Simulation summary

Crystal  Case  Functional  Remark  Energy barrier for permeation from the gas phase to the highest saddle point on the most favourable path through the glass [eV]  Percolation barrier for diffusion through the glass, measured from the deepest site [eV]
glassy SiO₂  one Ar atom, at the bottleneck of one simulation cell, within a ring of 9 Si and 9 O, centered 2.18 Å from the nearest atom of the unperturbed glass, shortest contact Ar···O 2.61 Å  PBE0-D3(BJ) on r2SCAN+rVV10 geometries  not checked against measurements; a learned potential made the glass  1.20  1.48